Calculated properties

| Crystal | Symmetry | System | Theory | Work function [eV] |
|---|---|---|---|---|
| Sn₂AgPd(10-10) slab | P-3m1 | 10.8 Å thick | HSE | 4.2 |
| TiMo | Pmmn | (001) surface, 8.9 Å film | r²SCAN | 4.6 |